Computed values

Task: estimate the PBEsol result for O substituting for N (site 4 of 5) in Ti6Cr2C3N5 (P1) (1 in 10).
Answer: density of states N(E) averaged over approximately EF ± 0.4 eV 0.370 states/eV per atom, electron spin polarization in an energy window around EF -2.22 %, total spin magnetic moment of the cell 6.833 Bohr magnetons and highest spin magnetic moment among all atomic sites 1.749 Bohr magnetons

Task: estimate the r2SCAN+SOC result for a neutral Zn-on-Zr antisite in ZrZn3 (P63/mmc) (24-atom cell).
Answer: density of states N(E) averaged over approximately EF ± 0.4 eV 0.430 states/eV per atom

Q: What does LDA give for a neutral Sn-site vacancy (VSn) (10-fold site) in Y3NiSn5 (P31m) (supercell size: 27 atoms)?
A: The density of states N(E) averaged over approximately EF ± 0.4 eV is 0.601 states/eV per atom.

Task: estimate the LDA result for a neutral Ag interstitial in Mg2Au9Ag (P4/mmm) (48-atom cell).
Answer: density of states N(E) averaged over approximately EF ± 0.4 eV 0.287 states/eV per atom

Q: What does WC give for WTiO4 (P21)?
A: The density of states N(E) averaged over approximately EF ± 0.4 eV is 0.375 states/eV per atom.

Q: What does PBEsol give for a neutral Sn antisite on the Al site (SnAl) in Hf5AlSn2 (C2/c) (supercell size: 32 atoms)?
A: The density of states N(E) averaged over approximately EF ± 0.4 eV is 0.794 states/eV per atom.

Task: estimate the r2SCAN result for Ge substituting for Al in ScFe2Al4 (I4/mmm) (1 in 16).
Answer: density of states N(E) averaged over approximately EF ± 0.4 eV 0.497 states/eV per atom, electron spin polarization in an energy window around EF -15.11 %, total spin magnetic moment of the cell 16.48 Bohr magnetons and highest spin magnetic moment among all atomic sites 2.332 Bohr magnetons

Q: What does SOGGA give for Pt2Si (P31m)?
A: The density of states N(E) averaged over approximately EF ± 0.4 eV is 0.220 states/eV per atom.

Task: estimate the PBEsol result for Fe8Co7Ni (Fmmm).
Answer: density of states N(E) averaged over approximately EF ± 0.4 eV 0.932 states/eV per atom, electron spin polarization in an energy window around EF -66.00 % and highest spin magnetic moment among all atomic sites 2.732 Bohr magnetons

Q: What does r2SCAN+SOC give for CaAu6Zn6 (P6/mmm)?
A: The density of states N(E) averaged over approximately EF ± 0.4 eV is 0.320 states/eV per atom.

Task: estimate the r2SCAN+SOC result for a Se-on-P substitution (SeP) (4-fold site) in SrRh4P3 (P4/mmm) (substituted fraction x = 1/12).
Answer: density of states N(E) averaged over approximately EF ± 0.4 eV 0.367 states/eV per atom

Task: estimate the r2SCAN+D3(BJ) result for a neutral vanadium-site vacancy (v_V) (next to 4 Mo, 4 Rh and 6 V) in V3Mo2Rh (P4/mmm) (supercell size: 24 atoms).
Answer: density of states N(E) averaged over approximately EF ± 0.4 eV 0.802 states/eV per atom

Task: estimate the PBEsol result for an Y-on-Ba substitution (YBa) (8-fold site) in Ba3Zn2Sn2 (C2/m) (substituted fraction x = 1/12).
Answer: density of states N(E) averaged over approximately EF ± 0.4 eV 0.694 states/eV per atom

Task: estimate the HSE06 result for the neutral C interstitial (C_i) in Au7AgGa2Sb2 (I4/mmm) (supercell size: 24 atoms).
Answer: density of states N(E) averaged over approximately EF ± 0.4 eV 0.310 states/eV per atom

Task: estimate the HSE06 result for a neutral Cd-on-Sn antisite in Cd2SnGeAs4 (I-42m) (32-atom cell).
Answer: density of states N(E) averaged over approximately EF ± 0.4 eV 0.261 states/eV per atom

Q: What does PBEsol give for the neutral H interstitial (H_i) in LaIrCoO6 (P312) (supercell size: 27 atoms)?
A: The density of states N(E) averaged over approximately EF ± 0.4 eV is 0.582 states/eV per atom, the electron spin polarization in an energy window around EF is -12.83 %, the total spin magnetic moment of the cell is 6.576 Bohr magnetons and the highest spin magnetic moment among all atomic sites is 0.786 Bohr magnetons.

Q: What does vdW-DF2 give for an Au-on-Ni substitution (AuNi) in Y3NiAl3 (P-1) (substituted fraction x = 1/4) (remark: doubtful: the average over energy may be far from the value at the Fermi level itself, and can even change the other way)?
A: The density of states N(E) averaged over approximately EF ± 0.4 eV is 0.924 states/eV per atom.

Q: What does PBEsol give for a neutral Mg antisite on the As site (MgAs) in MgPd2As (Pnma) (supercell size: 32 atoms)?
A: The density of states N(E) averaged over approximately EF ± 0.4 eV is 0.340 states/eV per atom.

Task: estimate the HSE06 result for ScTiCu4In2 (P4/mmm).
Answer: density of states N(E) averaged over approximately EF ± 0.4 eV 0.255 states/eV per atom

Task: estimate the HSE06 result for a Tl-on-Mg substitution (TlMg) in Mg2Pt (I4/mcm) (substituted fraction x = 1/16).
Answer: density of states N(E) averaged over approximately EF ± 0.4 eV 0.277 states/eV per atom

Task: estimate the HSE06 result for a H-on-O substitution (HO) (site 2 of 2) in Ag3Cd2BiO6 (C2/m) (substituted fraction x = 1/18) (remark: doubtful: the average over energy may be far from the value at the Fermi level itself, and can even change the other way).
Answer: density of states N(E) averaged over approximately EF ± 0.4 eV 0.074 states/eV per atom

Q: What does optB88-vdW give for Pd2InGa (P63/mmc)?
A: The density of states N(E) averaged over approximately EF ± 0.4 eV is 0.296 states/eV per atom.

Q: What does r2SCAN+SOC give for Ba2Ag3PdZn4 (C222)?
A: The density of states N(E) averaged over approximately EF ± 0.4 eV is 0.437 states/eV per atom.

Task: estimate the PBEsol result for a neutral N interstitial in Y4GaN3 (P63/mmc) (48-atom cell).
Answer: density of states N(E) averaged over approximately EF ± 0.4 eV 0.293 states/eV per atom